Calculated properties

Mg1 Mo2 N3 [P63/mmc] / DFT-PBEsol / K_0: 291 GPa
Ac2Te3S2 [Cmcm] / DFT-r2SCAN / shear modulus G: 22 GPa / Young's modulus (Y): 57 GPa